## zinc-blende GaAs [F-43m], interstitial C, charge +1, spin 1/2, about C2v symmetry, nucleus: As with 4 Ga at 2.36 to 2.48 Å, 3.53 Å from the atom with the most spin, mean of 2 alike
HSE06 hybrid DFT results
remark: the isotropic part lacks core polarization; in a test radical the isotropic part was over 25% off the all-electron value
isotropic ⁷⁵As hyperfine coupling a: 37.5 MHz
axial ⁷⁵As hyperfine coupling b (A∥ = a + 2b): 10.0 MHz